Simulation summary

lithium orthosilicate (#63) by DFT-PBEsol => crystal density 2.464 g/cc, nearest-neighbor distance averaged over all atoms 1.775 Å, a-axis length 7.550 Å, b lattice parameter 7.284 Å, cell parameter along the c axis 5.873 Å, avg. distance from Si to its 4 NNs 1.653 Å [expt.: Li4SiO4 (P21/m): density 2.39 g/cm³ (298 K)]
K2 Nb1 O6 Ta1 (#123), nitrogen-on-oxygen substitution (next to 2 Ta), site fraction 1/18 by DFT-PBEsol => a-axis length 4.001 Å, cell parameter along the c axis 7.985 Å, mean dopant-site bond length (CN = 2) 2.011 Å, volumetric strain based on volume per atom 0.761 %
Al1 Ga2 In5 Sb8 (#38), magnesium-on-gallium substitution, site fraction 1/4 by PBE+D3 (remark: doubtful: it includes the strain energy of another functional's geometry) => ΔE_sub 0.1 eV
Mo1 S2 Se2 W1 (#156), chromium-on-tungsten substitution, site fraction 1/4 by SevenNet-l3i5+D3(BJ) (machine-learned potential) => ΔE_sub 0.7 eV
Ga1 In1 N2 (#156), sulfur-on-nitrogen substitution (next to 1 Ga and 3 In), biaxially strained by +1% in the ordered crystal's own (0001) plane, 1 out of 18 by MACE-MPA-0+D3(BJ) (machine-learned potential) => ΔE_sub 0.7 eV
Cs2TiCl6 (Fm-3m), (111) surface, 17.6 Å film by revTPSS => EA 4.2 eV
Al3 Co2 (#12), iron-on-cobalt substitution, 8.33% Fe doping by DFT-PBEsol => average DOS within approximately ±0.4 eV of the Fermi level 0.560 states/eV per atom
GaAl5P6 (Pm), Se substituting for P (site 6 of 6), 1 in 12 by DFT-PBEsol => calculated largest gap near EF 1.236 eV, calculated gap between the highest occupied and lowest unoccupied levels 0.000 eV
Al2CTe (R3m), neutral H interstitial, 64-atom cell, from the pure elements by DFT-r2SCAN (remark: doubtful: it includes the strain energy of another functional's geometry) => E_form -0.1 eV
Ta4InTe4Se4 (F-43m) by DFT-PBEsol => ΔEf -0.5 eV per atom
As1 Sb1 Sn1 Zn1 (#160) by PET-MAD-S 1.6 (machine-learned potential) => ΔEf -0.2 eV per atom
L10 NiMn(110) surface, 12.3 Å slab by DFT-PBE => WF 4.6 eV